alpha-LaB3O6, As substituting for O (site 1 of 3), 1 out of 36 by GGA-PBEsol → substitution energy 7.9 eV
CaCu4In (space group F-43m, #216), Zr substituting for Ca, 1 out of 4 by r²SCAN → substitution energy -0.3 eV
CaRh2Ge2 (space group I4/mmm, #139), Zr substituting for Ca, 1 out of 5 by PET-OMAD-S (machine-learned potential) → substitution energy 0.8 eV
SrPtH4 (space group Immm), Ag substituting for Pt, 1 in 6 by LDA (remark: doubtful: it includes the strain energy of another functional's geometry) → substitution energy 2.8 eV
Sc5Hf3N8 (space group R-3m, #166), C substituting for N (next to 2 Hf and 4 Sc), 1 out of 16 by PET-MAD-S 1.6 (machine-learned potential) → substitution energy 2.3 eV
Ga6AlSb7 (space group Cm, #8), Pb substituting for Ga (site 2 of 6), 1 out of 18 by GGA-PBEsol (remark: doubtful) → substitution energy 1.0 eV
Nb3S4 (space group P63/m, #176), Rh substituting for Nb, 1 out of 12 by BEEF-vdW (remark: doubtful: it includes the strain energy of another functional's geometry) → substitution energy 2.2 eV
Hf3Zr4CN6 (space group P1), B substituting for N (site 1 of 6), 1 in 12 by LDA (remark: doubtful: it includes the strain energy of another functional's geometry) → substitution energy 3.3 eV
TaWGe (space group P31m, #157), vanadium substituting for Ta, 1 out of 9 by GAM (remark: doubtful: it includes the strain energy of another functional's geometry) → substitution energy 0.7 eV
Sn5Ge5Si2 (space group P3m1), Sb substituting for Ge (site 1 of 5), 1 in 15 by LDA (remark: doubtful: it includes the strain energy of another functional's geometry) → substitution energy 0.5 eV
C40 CrSi2, Y substituting for Cr, 1 out of 9 by MACE-MPA-0 (machine-learned potential) → substitution energy 2.7 eV
Mg2SiO4 (space group P-3m1), Co substituting for Si, 1 in 6 by r²SCAN+rVV10 (remark: doubtful: it includes the strain energy of another functional's geometry) → substitution energy 6.9 eV
Ti7VSi8 (space group Pmmm, #47), Mn substituting for Ti (site 5 of 5), 1 out of 14 by r²SCAN → substitution energy 0.8 eV
In5Ga2P4As3 (space group Cm), S substituting for P (site 3 of 4), 1 in 12 by mBEEF (remark: doubtful: it includes the strain energy of another functional's geometry) → substitution energy 0.2 eV
Co2HfSi2 (space group I4/mmm, #139), Au substituting for Si, 1 out of 10 by r²SCAN → substitution energy 2.6 eV
Ti4InGeN2 (space group P-6m2), S substituting for N, 1 in 8 by MS1 (remark: doubtful: it includes the strain energy of another functional's geometry) → substitution energy 2.4 eV
chalcopyrite MgSiP2, W substituting for Si, 1 out of 10 by HSE → substitution energy 2.5 eV
MnHfF6 (space group Fm-3m, #225), Nb substituting for Hf, 1 out of 4 by r²SCAN-L (remark: doubtful: it includes the strain energy of another functional's geometry) → substitution energy 4.5 eV
In4Al2P5As (space group Pmm2, #25), Ga substituting for Al (site 1 of 2), 1 out of 4 by HSE (remark: doubtful: it includes the strain energy of another functional's geometry) → substitution energy 0.5 eV
Sr5Sn3 (space group Fmmm, #69), Si substituting for Sn (8-fold site), 1 out of 12 by HSE (remark: doubtful: it includes the strain energy of another functional's geometry) → substitution energy 1.3 eV
Ba2CaB2S6 (space group C2/m, #12), Se substituting for S (site 1 of 2), 1 out of 18 by MS2 (remark: doubtful: it includes the strain energy of another functional's geometry) → substitution energy 0.5 eV
Cu2InAlO4 (space group P2/m, #10), N substituting for O (next to 1 Al, 1 Cu and 2 In), 1 out of 16 by MACE-MPA-0 (machine-learned potential) → substitution energy 3.8 eV
A15 Nb3Au, Ga substituting for Au, 1 out of 8 by GGA-PBEsol → substitution energy -0.6 eV
MgNi2O4 (space group I41/amd, #141), Ga substituting for Mg, 1 out of 4 by GGA-PBEsol → substitution energy 1.3 eV
Sc2RuAgC (space group P4/mmm, #123), N substituting for C, 1 out of 6 by r²SCAN+rVV10 → substitution energy -2.0 eV
TiCoSi (space group P-62m, #189), Ag substituting for Ti, 1 out of 9 by GGA-PBEsol → substitution energy 2.6 eV
CrMnAs (space group P4/nmm, #129), Fe substituting for Mn, 1 out of 8 by rev-vdW-DF2 (remark: doubtful: it includes the strain energy of another functional's geometry) → substitution energy 0.3 eV
Cs2SiF6 (space group Fm-3m, #225), B substituting for Si, 1 out of 4 by MACE-MPA-0 (machine-learned potential) → substitution energy 6.0 eV
chalcopyrite CuGaS2 (space group I-42d, #122), Rh substituting for Ga, 1 out of 8 by LDA (remark: doubtful: it includes the strain energy of another functional's geometry) → substitution energy 2.1 eV
CoPt2Al (space group P4/mmm, #123), Pb substituting for Al, 1 out of 8 by SevenNet-l3i5 (machine-learned potential) → substitution energy 2.5 eV
Mg2WRh3 (space group P4/mmm), Au substituting for Rh (next to 8 Mg and 4 Rh), 1 in 12 by r²SCAN+SOC → substitution energy -0.5 eV
Mg5AgZn2 (space group Fmmm, #69), Al substituting for Zn, 1 out of 8 by r²SCAN+SOC (remark: doubtful: it includes the strain energy of another functional's geometry) → substitution energy 0.5 eV